PBEsol on HSE06 geometries predicts that a pair made of a substitutional Sn dopant and interstitial Ni in Si-I (charge +1, spin 1/2, about Cs symmetry, nucleus: Si with 1 Ni at 2.26 Å and 4 Si at 2.34 to 2.47 Å, 2.26 Å from the atom with the most spin) (remark: sensitive to the k-mesh) has a spin-up minus spin-down electron count in the atom's Voronoi cell of 0.038 electrons.
RPBE//rev-vdW-DF2 predicts that N(CH3)2* on Al-terminated Ni2Al3(10-11) (remark: the same calculation in rev-vdW-DF2 missed its lab check) has a reaction energy to form it from the gases CH4, NH3 and H2 of 1.29 eV.
DFT-HSE06 predicts that N on C's site next to O on C's site in C [Fd-3m] (charge 0, spin 1/2, about Cs symmetry, nucleus: C with 4 C at 1.53 to 1.55 Å, 2.33 Å from the atom with the most spin) has an A_iso(¹³C) of 29.7 MHz, a ¹³C anisotropic hyperfine parameter b (A∥ = a + 2b) of 3.00 MHz, a spin-up minus spin-down electron count in the atom's Voronoi cell of 0.026 electrons, a l = 0 projected spin population in the atom's PAW sphere of 0.004 electrons and an integrated p spin density inside the atomic PAW sphere of 0.013 electrons.
rev-vdW-DF2 predicts that the reaction Al(acac)I* → Al(acac)* + I* on Al-terminated NiAl(100) (acac: acetylacetonate) (remark: this method puts whole depositions too far uphill) has an energy of reaction with all species adsorbed separately of 0.21 eV.
r2SCAN+rVV10 gives an unsupported (101) nanosheet comprising 6 cationic layers of t-HfO2 (P42/nmc) (indexed on a 3.6 × 3.6 × 5.2 Å cell, with 2 H2O taken up on each face, doped with 1 Al for Hf and 1 interstitial H per 45 Å² cell, dopants in the second cation layer at the face with the lower vacuum level before doping) (remark: not checked against measurements; the doped film is only metastable) a ΔE_sol(Al) (corundum + H2O in, monoclinic HfO2 out) of 0.447 eV per Al.
optB88-vdW//rev-vdW-DF2 gives cyclo[CH2CH2CH2CH2CHCH]* → cyclo[CH2CH2CH2CHCHCH]* + H* on Ir(100) (remark: the same calculation in rev-vdW-DF2 missed its lab check) an activation barrier relative to the adsorbed reactant of 0.32 eV and an ETS − E(gas-phase reactant) of -1.42 eV.
r2SCAN+rVV10 predicts that an I atom (bonded to 2 Hf of the surface) of reacted TiI4 (split into I3Ti (on Hf and O) and I (on Hf)) on clean monoclinic HfO2(-111) slab (adsorbed at an areal density of 0.76/nm²) (remark: other products may be lower) has a distance from I to the nearest surface Hf atom of 2.94 Å, a maximum bond length r_max(I–Hf_surf) of 3.35 Å and a perpendicular height above the outermost heavy atom of the adsorbate-free substrate of 1.4 Å.
HSE06 on r2SCAN geometries predicts that a Ga atom (neighbours O at 1.82, 1.83, 1.98, 2.01 and 2.22 Å; nearest metal Ga at 2.82 Å; 2.66 Å from the defect) at an O vacancy (charge +2; the missing O was bonded to 3 Ga; nearest metals Ga at 2.4 Å, Ga at 2.7 Å, Ga at 2.8 Å, Ga at 3.0 Å and Ga at 3.0 Å) in amorphous form of Ga2O3 (remark: such values missed their lab check; a learned potential made the glass) has a C_Q(⁷¹Ga) of -35.5 MHz and a quadrupole asymmetry parameter η of 0.65.
DFT-PBEsol predicts that Al on Zn's site in ZnTe [F-43m] (charge +1) has a distance between Al and its 4 nearest Te neighbours of 2.64 Å and an Al–Te stretching force constant for the 4 nearest Te neighbors of 4.9 eV/Å².
r2SCAN on HSE06 geometries gives N on O's site next to a vacancy of O in cubic Y2O3 [Ia-3] (charge 0, spin 1/2, about C1 symmetry, nucleus: Y with 5 O at 2.18 to 2.27 Å, 4.21 Å from the atom with the most spin) a spin-up minus spin-down electron count in the atom's Voronoi cell of 0.197 electrons.
RPBE//r2SCAN+rVV10 gives the reaction WF6 → WF5* + F* (dissociative adsorption) on pristine Au(111) surface (A = 1.16 nm² per surface cell) (remark: not checked against measurements) an E_ads of the unreacted molecule (negative = bound) of 0.24 eV.
DFT-r2SCAN predicts that WSi2 [I4/mmm] (remark: not checked against measurements; may not be converged with the cell's size) has a Schottky formation energy per f.u. (isolated vacancies) of 6.03 eV, an antisite pair formation energy (non-interacting defects) of 9.35 eV and an E_f(V_Si + Si_i) at infinite separation of 7.95 eV.
DFT-HSE06 predicts that a germanium vacancy (V_Ge) in the vicinity of the Ge(001)-HfO2 interface (in Ge, 4.7 Å from interface 1 (upper Ge(001) face in contact with HfO2), site coordinated by 4 Ge) (remark: one site in one model) has a net magnetic moment (spin only) in charge state -1 of 1 Bohr magnetons, a d(Ge–Ge), shortest across the vacancy in the -1 charge state of 3.07 Å and a maximum on-site spin moment from Hirshfeld partitioning, on Ge, charge state -1 of 0.19 Bohr magnetons.
HSE06 + one-dimensional multiphonon theory predicts that Co at the Si position in 3C-SiC (spin magnetic moments of 4 and 3 μB in charge states -1 and -2, respectively) (remark: the spin is unsure; other routes probably dominate; such values missed their lab check badly, and real capture can be far faster) has a direct multiphonon electron capture cross-section at 300 K, charge state -1 of 5.2e-23 cm², a direct multiphonon electron capture cross-section at 150 K, charge state -1 of 1.7e-23 cm², a direct multiphonon electron capture cross-section at 450 K, charge state -1 of 8.2e-23 cm², a direct multiphonon electron capture coefficient at 300 K for the defect in charge state -1 of 1.1e-15 cm³/s and a thermal activation energy of σn near 300 K, electron capture at q = -1 of 0.03 eV.
r2SCAN on HSE06 geometries predicts that a pair made of a substitutional S dopant and a substitutional Si dopant in diamond-cubic Ge (at the measured lattice, charge +1, spin 1/2, about Cs symmetry, nucleus: S with 1 Si at 2.26 Å and 2 Ge at 2.45 Å, part of the defect, 2.97 Å from the atom with the most spin) (remark: the isotropic part lacks core polarization) has an isotropic hyperfine parameter a for ³³S of 115 MHz and a dipolar part T of the ³³S hyperfine tensor (A∥ = A_iso + 2T) of 7.78 MHz.
HSE06 on r2SCAN geometries gives an O atom (bonded to 2 Ga and 1 Zn; 2.78 Å from the defect) at an O vacancy (charge 0; the missing O was bonded to 2 Ga and 1 Zn; nearest metals Ga at 1.5 Å, Ga at 1.7 Å, Zn at 2.6 Å, Zn at 3.2 Å and Ga at 3.6 Å) in gallium zinc oxide (amorphous, 2 Ga per 1 Zn) (remark: such values missed their lab check; a learned potential made the glass) a ¹⁷O quadrupole coupling C_Q (eQV_zz/h) of 6.02 MHz.
harmonic transition-state theory on r2SCAN+rVV10//rev-vdW-DF2 predicts that Al(CH3)2Cl* dissociation to Al(CH3)2* and Cl* on the Al/Sc-terminated Al3Sc(111) surface at a preadsorbed Al coverage of 16.4 nm⁻² (in-plane cell area 1.16 nm²) (remark: the same calculation in rev-vdW-DF2 missed its lab check on clean surfaces' barriers; the surface itself rearranges; an adsorbed state may be short-lived; may be too fast, as any rise to the separated fragments isn't counted) has a log10 of the rate constant of the forward reaction in s⁻¹ at 200 °C of 8.3, a log10 of the rate constant of the forward reaction in s⁻¹ at 300 °C of 9.2 and a log10 of the rate constant of the forward reaction in s⁻¹ at 400 °C of 9.7.
ωB97X-D3(BJ) gives the gas-phase protonolysis TS for GeCl3F + HF → GeCl2F2 + HCl (singlet PES) a distance between the Ge and Cl atoms of the bond being broken of 2.45 Å, a Mayer bond order of the breaking Ge–Cl bond of 0.61, a distance between the H and F atoms of the bond being broken of 1.12 Å, a Mayer bond order of the breaking H–F bond of 0.50, a r_Ge–F (forming bond) of 1.93 Å and a BO_Mayer(Ge–F) of the forming bond of 0.54.
DFT-PBEsol gives the band of the antisymmetric C-H stretch of CH3 bonded to two Al (the higher in wavenumber of 2 such; one mode per cell) at the reacting site after the step O-SiMe3* + Al2Me6 → O-Al2Me5* + SiMe4 (earlier: SiMe3(NMe2) binds at O-H and loses NMe2 as HNMe2) on alpha-cristobalite SiO2 (101) surface carrying 4.9 × 10¹⁴ single silanols/cm² (in-plane cell area of 1.6 nm²) (remark: the product may have lower forms) a mean bond distance of the stretching bonds of 1.103 Å.
HSE06//r2SCAN+rVV10 predicts that the reaction HF(g) → HF(surface, split or whole) on AlN(0001), with three F for every four top Al atoms, after adsorbing 6.0 HF per nm² (1.00 nm² cell) (remark: not checked against measurements; a rebuilt layer, which a real surface needn't reach; the polar slab has an unscreened field) has a ΔEr averaged over coverage from 0 to this value of -1.98 eV and a mean energy of reaction for raising the coverage from 4.0 per nm² to this value of -1.84 eV.
HISS predicts that a regular silicon-silicon bond near the interface of SiO2 on Si0.75Ge0.25(001) biaxially strained to match silicon (1.6 Å into the Si0.75Ge0.25 from interface 1, total charge 0, reaction: Si-Si + H2S → Si-SH + H-Si) (remark: one path at one site in one model; an end point may not be fully relaxed; more than one step, with one saddle converged; the products have a lower arrangement; not checked against measurements) has a back-reaction barrier, Eb,rev of 1.16 eV.
PBEsol on HSE06 geometries gives a pair made of Sc at the Ga position and Zn at the Ga position in wurtzite GaN (charge 0, spin 1/2, about Cs symmetry, nucleus: Ga with 4 N at 1.91 to 1.95 Å, 3.82 Å from the atom with the most spin, mean of 2 alike) a nuclear quadrupole coupling constant (NQCC) of gallium-69 of -6.76 MHz and a spin-up minus spin-down electron count in the atom's Voronoi cell of 0.000 electrons.
DFT-HSE06 gives an adatom of W on free-standing monolayer WSe2 (2H) under 4% biaxial tension (remark: the same atoms are lower as another defect; such sites, shapes and spins missed their lab check) a net spin polarization N_↑ − N_↓ in the +1 charge state of 1 Bohr magnetons and a net spin polarization N_↑ − N_↓ in the 0 charge state of 0.0 Bohr magnetons.
r2SCAN+rVV10 gives the reaction As-As + HCl → As-Cl + H-As of one molecule with one As-As bond in amorphous As2Se3 (at the bond with the lowest transition state found) (remark: barely checked against measurements; a learned potential made the glass; probably about 0.2 eV too low, to judge by coupled cluster on molecules; a higher saddle may lie on the way) a transition-state energy above the molecule's lowest state beside the bond of 0.99 eV.